NTa<sub>2</sub> [P4<sub>2</sub>/mnm] by r2SCAN → crystallographic density D<sub>x</sub> 15.40 g cm⁻³, E<sub>compound</sub> − E<sub>competing</sub> phases 157 meV per atom, cohesive energy per atom 7.78 eV atom⁻¹, total density of states (TDOS) at E<sub>F</sub> 0.65 per eV per atom; vs observed: NTa2 (P63/mmc): cohesive energy 7.98 eV per atom (atomization enthalpy at 298 K, thermochemical cycle); NTa2 (phase not stated): density 15.42 g/cm³ (300 K)